First-principles data

Q: What does r²SCAN give for an O atom (neighbours In at 2.08 Å (which has 4 O), In at 2.09 Å (4 O), In at 2.18 Å (6 O); 2.89 Å from the defect) at an O vacancy with one H 3.4 Å away (charge 0; as H on metal; the missing O was bonded to 2 In and 1 Ga; the metals nearest to the vacant site are In at 2.0 Å, In at 2.1 Å, In at 3.4 Å, In at 3.5 Å and In at 3.7 Å) in amorphous InGaO_x (In/Ga = 3/1) (remark: a learned potential made the glass; this form is never the stable one in HSE06)?
A: The net s spin on the atom (in its PAW sphere) is 0.011 electrons and the net p spin on the atom (in its PAW sphere) is 0.130 electrons.

Q: What does LAK on r2SCAN geometries give for an O atom (bonded to 1 Ga and 3 Zn; 3.75 Å from the defect) at interstitial H (charge -1; as a hydroxyl; nearest metals Zn at 2.4 Å, Zn at 2.4 Å, Zn at 2.7 Å, Zn at 2.9 Å and Ga at 3.3 Å) in amorphous GaZnO_x (Ga/Zn = 1/2) (remark: such values missed their lab check; a learned potential made the glass; metals trap two of the electrons, and in HSE06 such forms are almost never as stable as charge +1; includes a lasting rearrangement of the glass; the sign means little, as η is near 1)?
A: The quadrupole coupling C_Q of ¹⁷O is -2.48 MHz.

Task: estimate the harmonic transition-state theory on optB88-vdW//rev-vdW-DF2 result for the reaction IrF6* + B* → IrF5* + BF* on Ir(211) precovered with 3.7 B per nm² (simulation cell of 1.09 nm² in the surface plane) (remark: the same calculation in rev-vdW-DF2 missed its lab check on clean surfaces' barriers; the barrier may be too high, as the path starts above the reactants' lowest state; may be too fast, as any rise to the separated fragments isn't counted).
Answer: log10 of the forward rate constant in s⁻¹ (200 °C, per site at unit coverages) 7.0, log10 of the forward rate constant in s⁻¹ (300 °C, per site at unit coverages) 8.0 and log10 of the forward rate constant in s⁻¹ (400 °C, per site at unit coverages) 8.7

Q: What does r²SCAN give for Ge at the Si position neighboring Ti at the Si position in beta-trisilicon tetranitride in P63/m, #176 (q = 0)?
A: The Bader charge of N (one atom 0.9 Å from the defect's centre) is -1.83 e, the Bader charge of N (one atom 2.2 Å from the defect's centre) is -2.09 e, the Bader charge of N (one atom 2.3 Å from the defect's centre) is -2.10 e, the Bader charge of Si (mean over 2 atoms 2.6 Å from the defect's centre) is 3.12 e, the Bader charge of N (one atom 2.7 Å from the defect's centre) is -2.07 e and the Bader charge of N (one atom 2.9 Å from the defect's centre) is -2.12 e.

Q: What does HSE06 on r2SCAN geometries give for an O atom (bonded to 1 In, 1 Ga and 1 Zn; 3.18 Å from the defect) at an O vacancy (charge 0; the missing O was bonded to 4 Zn; nearest metals Zn at 1.6 Å, Zn at 1.7 Å, Zn at 1.8 Å, Zn at 1.8 Å and Ga at 3.5 Å) in amorphous In-Ga-Zn-O (In:Ga:Zn = 1:1:4) (remark: such values missed their lab check; a learned potential made the glass)?
A: The quadrupole coupling C_Q of ¹⁷O is 6.10 MHz.

Task: estimate the r²SCAN result for vacancy-mediated migration of Ti in cubic AlOs in Pm-3m, #221 (starting from Ti_Os + V_Os, lowest-energy pair with Ti moved to the Al site) (remark: not checked against measurements; the host rearranges differently round the pair and the lone vacancy).
Answer: solute-vacancy binding energy (positive if they attract) 0.67 eV

Q: What does r2SCAN with semicore states give for an O atom (bonded to 3 In and 1 Zn at 2.01 to 2.23 Å) in amorphous InZnO_x (In/Zn = 2/1) (non-defective cell, melt-quench realization 4) (remark: such values missed their lab check; a learned potential made the glass)?
A: The quadrupole coupling C_Q of ¹⁷O is 2.24 MHz.

Q: What does PBEsol with a finer k-mesh on r2SCAN+rVV10 geometries give for a polar Pca2_1 HfO2(001) slab between the (110) faces of two molybdenum electrodes shorted together (8 cation planes thick, bcc Mo strained to fit the film, abrupt single-domain model, polarization counted from cubic fluorite, with 1/2 H added for each outermost cation at its top interface, at the top electrode) (remark: the same calculation in r2SCAN+rVV10 missed its lab check; includes any change in the interface's bonding)?
A: The change in the electron barrier on polarization switching (pointing away from the electrode minus toward it) is -0.42 eV.

Q: What does ωB97M-V//r2SCAN+rVV10 give for the reaction Al* + 3 F* + 2 Zn(C2H5)2(g) → Al vacancy + AlF(C2H5)2(g) + 2 ZnF(C2H5)(g) at a top Al atom (originally bonded to 6 F) on α-AlF3(01-12), six-coordinated site (lateral cell area of 1.92 nm²) (remark: r2SCAN+rVV10 missed its lab check on which materials etch)?
A: The overall reaction energy per atom removed is 6.88 eV.

Q: What does r2SCAN with semicore states give for an O atom (bonded to 2 In and 1 Ga at 1.84 to 2.12 Å) in amorphous In-Ga oxide (In:Ga = 1:2) (defect-free, quenched sample 3) (remark: such values missed their lab check; a learned potential made the glass)?
A: The quadrupole coupling C_Q of ¹⁷O is 4.34 MHz.

Task: estimate the DD-r2SCAN result for C at the O position neighboring Nb at the Zr position in monoclinic zirconium(IV) oxide (lowest-energy configuration for each charge state) (remark: not checked against measurements).
Answer: relaxation volume (charge +3, Fermi level at the valence band top) -0.4 Å³, relaxation volume (charge +3, Fermi level at the conduction band bottom) 0.5 Å³, slope of the formation energy with tensile biaxial strain in the (001) plane (charge +3, Fermi level at the valence band top) 33 meV/% and slope of the formation energy with tensile strain under uniaxial stress along [100] (charge +3, Fermi level at the valence band top) 45 meV/%

Q: What does r2SCAN+rVV10 give for a loss peak (mostly the O-H stretch of weakly hydrogen-bonded OH bonded to Si; the 3rd highest in wavenumber of 3 such) in the infrared difference spectrum (after less before, reacting groups only, field normal to the surface, 20 cm-1 line width) of the step O-MoOCl3* + H2O → O-MoOCl2(OH)* + HCl (earlier: MoOCl4 binds at O-H and loses Cl as HCl) on Q³ α-cristobalite SiO2(101) surface (4.9 SiOH nm⁻²) (lateral cell size 1.6 nm²) (remark: such values missed their lab check in r2SCAN+rVV10; the product may have lower forms)?
A: The harmonic wavenumber is 3731 cm-1.

Q: What does HSE give for interstitial Rh in 4H-SiC in P63mc (4H polytype, charge +2, spin 1/2, about Cs symmetry, nucleus: Si with 4 C at 1.85 to 1.94 Å, 2.65 Å from the atom with the most spin) (remark: the isotropic part lacks core polarization)?
A: The isotropic ²⁹Si hyperfine coupling a is -18.9 MHz and the axial ²⁹Si hyperfine coupling b (A∥ = a + 2b) is -1.58 MHz.

Q: What does HSE give for Na on Ca's site next to a vacancy of F in CaF2 in Fm-3m (in its lowest form at each charge) (remark: not checked against measurements)?
A: The transition level above valence band (0/-1) is 8.28 eV, the pressure coefficient of the transition level's height above the valence band (0/-1) is 37 meV/GPa and the pressure coefficient of the transition level's depth below the conduction band (0/-1) is 39 meV/GPa.

Q: What does r2SCAN on r2SCAN+rVV10 geometries give for an O atom (bonded to Ru; one of 3 alike) of intact adsorbed RuO4 on aminated m-HfO2(001) (3.8 μ-NH2 nm⁻², 3.8 μ-OH nm⁻²) (adsorbed at an areal density of 0.95/nm²) (remark: the surface is metastable, as it has a lower form; less sure, as electrons probably drifted into a level that the hole pulls down)?
A: The Bader charge of O (with the core hole, counting its charge) is -0.44 e and the adsorbate's gain of Bader electrons with the core hole (which overstates the charge transfer) is 0.65.

Task: estimate the r2SCAN + defect scattering theory result for an O interstitial neighboring an Al-site vacancy in trigonal Al3Cu2 in P-3m1, #164 (vacant Al 1a site) (remark: not checked against measurements; only metastable, as the same atoms are lower as a pair).
Answer: residual resistivity in the dilute limit (averaged over directions) 31.0 μΩ cm per at.%, residual resistivity in the dilute limit (along a) 27.6 μΩ cm per at.% and residual resistivity in the dilute limit (along c) 37.7 μΩ cm per at.%